Crystal	System	Theory	Remark	Result
solid Pt(C9H12F6NO2)2 (C9H12F6NO2 has SMILES COCCN=C(C)CC([O-])(C(F)(F)F)C(F)(F)F)	hypothetical molecular solid isotypic with the palladium analogue, P-1, Z(primitive) = 1	r2SCAN+rVV10//rev-vdW-DF2	the same calculation in rev-vdW-DF2 missed its lab check on differences between like compounds	ΔE_sub (static, no vibrations) 187.4 kJ mol⁻¹; heat of sublimation at 298 K 181.6 kJ mol⁻¹
solid Ti(C13H21)2H (C13H21 has SMILES Cc1c(C)c(C)[c-](C(C)(C)C)c1C)	molecular crystal, space group P-1, 4 formula units per primitive cell, an ordered model of a disordered crystal	PBE0-D4//rev-vdW-DF2	the same calculation in rev-vdW-DF2 missed its lab check on differences between like compounds	ΔE_sub (static, no vibrations) 110.4 kJ mol⁻¹; ΔH_subl at 298 K (est., static energy less 2RT) 105.4 kJ mol⁻¹; change in D4 dispersion energy on sublimation (static, gas minus crystal) 134.3 kJ mol⁻¹
sublimation Ti2(C8H13O3)2(OiPr)6(s) → Ti2(C8H13O3)2(OiPr)6(g) (C8H13O3 has SMILES CC([O-])=CC(=O)OC(C)(C)C)	hypothetical molecular crystal built by substitution into the Zr analogue's structure, P-1, 2 f.u. per primitive cell	PBE0-D4//rev-vdW-DF2	the same calculation in rev-vdW-DF2 missed its lab check on differences between like compounds	ΔE_sub (static, no vibrations) 133.2 kJ mol⁻¹; ΔH_subl at 298 K (est., static energy less 2RT) 128.3 kJ mol⁻¹; change in D4 dispersion energy on sublimation (static, gas minus crystal) 175.8 kJ mol⁻¹
solid Gd(thd)3(bipy)	molecular crystal, space group P-1, 2 formula units per primitive cell, hypothetical packing copied from the Dy analogue	rev-vdW-DF2	this method missed its lab check on differences between like compounds; this functional's sublimation energies depend on the pseudopotentials	ΔE_sub (static, no vibrations) 208.6 kJ mol⁻¹; heat of sublimation at 298 K 204.3 kJ mol⁻¹; static sublimation energy without molecular relaxation 226.7 kJ mol⁻¹; intramolecular energy change on going from the crystal conformation to the relaxed gas-phase conformation -18.1 kJ mol⁻¹
solid Mn(hmds)2(thf)2	molecular crystal, sp. gr. P21/c, Z(primitive) = 4	r2SCAN-D4//rev-vdW-DF2	the same calculation in rev-vdW-DF2 missed its lab check on differences between like compounds	ΔE_sub (static, no vibrations) 135.7 kJ mol⁻¹; ΔH_subl at 298 K (est., static energy less 2RT) 130.7 kJ mol⁻¹; change in D4 dispersion energy on sublimation (static, gas minus crystal) 95.3 kJ mol⁻¹
sublimation 1/2 Cd2(C7H14NS2)4(s) → CdC14H28N2S4(g) (C7H14NS2 has SMILES CC(C)N(C(=S)[S-])C(C)C)	molecular crystal, sp. gr. P21/c, Z(primitive) = 2	rev-vdW-DF2	this method missed its lab check on differences between like compounds; this functional's sublimation energies depend on the pseudopotentials	ΔE_sub (static, no vibrations) 180.9 kJ mol⁻¹; heat of sublimation at 298 K 177.5 kJ mol⁻¹
solid CuTi2(OiPr)9Cl	molecular crystal, sp. gr. P-1, Z(primitive) = 2	rev-vdW-DF2	this method missed its lab check on differences between like compounds; this functional's sublimation energies depend on the pseudopotentials	ΔE_sub (static, no vibrations) 171.4 kJ mol⁻¹; ΔH_subl at 298 K (est., static energy less 2RT) 166.4 kJ mol⁻¹; static sublimation energy without molecular relaxation 181.1 kJ mol⁻¹; intramolecular energy change on going from the crystal conformation to the relaxed gas-phase conformation -9.7 kJ mol⁻¹
sublimation 1/2 In2(CH2SiMe3)4(dmae)2(s) → InC12H32NOSi2(g) (CH2SiMe3 has SMILES C[Si](C)(C)[CH2-])	molecular crystal, sp. gr. C2/c, Z(primitive) = 2	PBE0-D4//rev-vdW-DF2	the same calculation in rev-vdW-DF2 missed its lab check on differences between like compounds	ΔE_sub (static, no vibrations) 146.5 kJ mol⁻¹; ΔH_subl at 298 K (est., static energy less 2RT) 141.6 kJ mol⁻¹
solid Mn(C5H5)(C3F4)(CO)2 (C3F4 has SMILES FC(F)=C=C(F)F)	molecular crystal, sp. gr. P-1, Z(primitive) = 2	r2SCAN+rVV10//rev-vdW-DF2	the same calculation in rev-vdW-DF2 missed its lab check on differences between like compounds	ΔE_sub (static, no vibrations) 107.3 kJ mol⁻¹; heat of sublimation at 298 K 101.9 kJ mol⁻¹
solid Ga(C14H23N2O2)(Me)2 (C14H23N2O2 has SMILES CC(C1=NC(C(C)C)CO1)=C1[N-]C(C(C)C)CO1)	molecular crystal, space group P212121, 8 formula units per primitive cell, hypothetical packing copied from the Al analogue	r2SCAN+rVV10//rev-vdW-DF2	the same calculation in rev-vdW-DF2 missed its lab check on differences between like compounds	ΔE_sub (static, no vibrations) 120.6 kJ mol⁻¹; ΔH_subl at 298 K (est., static energy less 2RT) 115.7 kJ mol⁻¹
solid La(C9H15O2)3(bipy) (C9H15O2 has SMILES CC(C)C(=O)C=C([O-])C(C)C)	hypothetical molecular crystal built by substitution into the Er analogue's structure, P-1, 4 f.u. per primitive cell	PBE0-D4//rev-vdW-DF2	the same calculation in rev-vdW-DF2 missed its lab check on differences between like compounds	ΔE_sub (static, no vibrations) 173.6 kJ mol⁻¹; ΔH_subl at 298 K (est., static energy less 2RT) 168.7 kJ mol⁻¹; change in D4 dispersion energy on sublimation (static, gas minus crystal) 201.6 kJ mol⁻¹
solid Lu(C10H10F7O2)3(phen) (C10H10F7O2 has SMILES CC(C)(C)C(=O)C=C([O-])C(F)(F)C(F)(F)C(F)(F)F)	hypothetical molecular crystal built by substitution into the Dy analogue's structure, P21/c, 4 f.u. per primitive cell	r2SCAN-D4//rev-vdW-DF2	the same calculation in rev-vdW-DF2 missed its lab check on differences between like compounds	ΔE_sub (static, no vibrations) 175.4 kJ mol⁻¹; ΔH_subl at 298 K (est., static energy less 2RT) 170.5 kJ mol⁻¹; change in D4 dispersion energy on sublimation (static, gas minus crystal) 124.4 kJ mol⁻¹
solid Mn(C13H19)(CO)2 (C13H19 has SMILES C=CCCc1c(C)c(C)c(C)[c-]1C)	molecular crystal, space group P21/c, 4 formula units per primitive cell, hypothetical packing copied from the Re analogue	rev-vdW-DF2	this method missed its lab check on differences between like compounds; this functional's sublimation energies depend on the pseudopotentials	ΔE_sub (static, no vibrations) 110.8 kJ mol⁻¹; ΔH_subl at 298 K (est., static energy less 2RT) 105.8 kJ mol⁻¹; static sublimation energy without molecular relaxation 113.0 kJ mol⁻¹; intramolecular energy change on going from the crystal conformation to the relaxed gas-phase conformation -2.3 kJ mol⁻¹
solid Hf(C11H23N2)(C5Me5)(Me)2 (C11H23N2 has SMILES CCN=C([N-]C(C)(C)C)C(C)(C)C)	molecular crystal, SG P21/c, 4 f.u./primitive cell, hypothetical packing from the Zr analog, disordered structure modeled as ordered	r2SCAN-D4//rev-vdW-DF2	the same calculation in rev-vdW-DF2 missed its lab check on differences between like compounds	ΔE_sub (static, no vibrations) 116.1 kJ mol⁻¹; ΔH_subl at 298 K (est., static energy less 2RT) 111.1 kJ mol⁻¹; change in D4 dispersion energy on sublimation (static, gas minus crystal) 81.4 kJ mol⁻¹
solid Fe(C10H12O)(CO)3 (C10H12O has SMILES CC(=O)C=CC1=CCCC=C1)	molecular crystal, sp. gr. P21/c, Z(primitive) = 4	r2SCAN+rVV10//rev-vdW-DF2	the same calculation in rev-vdW-DF2 missed its lab check on differences between like compounds	ΔE_sub (static, no vibrations) 126.9 kJ mol⁻¹; heat of sublimation at 298 K 121.4 kJ mol⁻¹
solid Fe(C4H6O2)(CO)4 (C4H6O2 has SMILES C=CC(=O)OC)	molecular crystal, sp. gr. P21/c, Z(primitive) = 4	rev-vdW-DF2	this method missed its lab check on differences between like compounds; this functional's sublimation energies depend on the pseudopotentials	ΔE_sub (static, no vibrations) 91.5 kJ mol⁻¹; ΔH_subl at 298 K (est., static energy less 2RT) 86.6 kJ mol⁻¹; static sublimation energy without molecular relaxation 94.4 kJ mol⁻¹; intramolecular energy change on going from the crystal conformation to the relaxed gas-phase conformation -2.8 kJ mol⁻¹
solid CB4F6O (SMILES [O+]#C[B-](B(F)F)(B(F)F)B(F)F)	molecular crystal, space group P21/c, 8 formula units per primitive cell	rev-vdW-DF2	this method missed its lab check on differences between like compounds; this functional's sublimation energies depend on the pseudopotentials	ΔE_sub (static, no vibrations) 70.5 kJ mol⁻¹; heat of sublimation at 298 K 66.0 kJ mol⁻¹; static sublimation energy without molecular relaxation 72.8 kJ mol⁻¹; intramolecular energy change on going from the crystal conformation to the relaxed gas-phase conformation -2.2 kJ mol⁻¹
solid Cd(C17H29)2 (C17H29 has SMILES CC(C)(C)c1cc(C(C)(C)C)[c-](C(C)(C)C)c1)	molecular crystal, sp. gr. P21/c, Z(primitive) = 2	r2SCAN+rVV10//rev-vdW-DF2	the same calculation in rev-vdW-DF2 missed its lab check on differences between like compounds	ΔE_sub (static, no vibrations) 164.3 kJ mol⁻¹; ΔH_subl at 298 K (est., static energy less 2RT) 159.4 kJ mol⁻¹
solid Lu(C13H28N3)3 (C13H28N3 has SMILES CC(C)N=C([N-]C(C)C)N(C(C)C)C(C)C)	hypothetical molecular crystal built by substitution into the Ce analogue's structure, P21/c, 4 f.u. per primitive cell	r2SCAN-D4//rev-vdW-DF2	the same calculation in rev-vdW-DF2 missed its lab check on differences between like compounds	ΔE_sub (static, no vibrations) 151.4 kJ mol⁻¹; ΔH_subl at 298 K (est., static energy less 2RT) 146.4 kJ mol⁻¹; change in D4 dispersion energy on sublimation (static, gas minus crystal) 119.0 kJ mol⁻¹
sublimation 1/2 Ca2(iPr-guan)4(s) → CaC18H40N6(g)	hypothetical molecular crystal built by substitution into the Sr analogue's structure, P-1, 2 f.u. per primitive cell	PBE0-D4//rev-vdW-DF2	the same calculation in rev-vdW-DF2 missed its lab check on differences between like compounds	ΔE_sub (static, no vibrations) 166.1 kJ mol⁻¹; ΔH_subl at 298 K (est., static energy less 2RT) 161.1 kJ mol⁻¹
solid Zr(C15H27N2)(C7H7) (C15H27N2 has SMILES CC(C)(C)c1nc(C(C)(C)C)c(C(C)(C)C)[n-]1, C7H7 has SMILES C1=CC=C[CH-]C=C1)	molecular crystal, sp. gr. P21/c, Z(primitive) = 4	r2SCAN-D4//rev-vdW-DF2	the same calculation in rev-vdW-DF2 missed its lab check on differences between like compounds	ΔE_sub (static, no vibrations) 108.2 kJ mol⁻¹; ΔH_subl at 298 K (est., static energy less 2RT) 103.3 kJ mol⁻¹; change in D4 dispersion energy on sublimation (static, gas minus crystal) 76.0 kJ mol⁻¹
solid Ru(C17H29)(C13H19) (C17H29 has SMILES CC(C)(C)c1cc(C(C)(C)C)[c-](C(C)(C)C)c1, C13H19 has SMILES C=C(C)[CH-]C1=CCC2CC1C2(C)C)	molecular crystal, space group P212121, 4 formula units per primitive cell, hypothetical crystal structure derived from that of the Fe analogue	r2SCAN-D4//rev-vdW-DF2	the same calculation in rev-vdW-DF2 missed its lab check on differences between like compounds	ΔE_sub (static, no vibrations) 119.2 kJ mol⁻¹; ΔH_subl at 298 K (est., static energy less 2RT) 114.2 kJ mol⁻¹; change in D4 dispersion energy on sublimation (static, gas minus crystal) 92.9 kJ mol⁻¹
solid Dy(C5Me5)2(C5HMe4) (C5HMe4 has SMILES Cc1c(C)c(C)[cH-]c1C)	molecular crystal, space group P-1, 4 formula units per primitive cell	r2SCAN+rVV10//rev-vdW-DF2	the same calculation in rev-vdW-DF2 missed its lab check on differences between like compounds	ΔE_sub (static, no vibrations) 166.3 kJ mol⁻¹; ΔH_subl at 298 K (est., static energy less 2RT) 161.4 kJ mol⁻¹
solid Fe(C20H28) (C20H28 has SMILES CC(C)(C)C([c-]1cccc1)C([c-]1cccc1)C(C)(C)C)	orthorhombic molecular crystal in Pbca with 8 formula units in the unit cell	PBE0-D4//rev-vdW-DF2	the same calculation in rev-vdW-DF2 missed its lab check on differences between like compounds	ΔE_sub (static, no vibrations) 102.7 kJ mol⁻¹; ΔH_subl at 298 K (est., static energy less 2RT) 97.7 kJ mol⁻¹; change in D4 dispersion energy on sublimation (static, gas minus crystal) 118.0 kJ mol⁻¹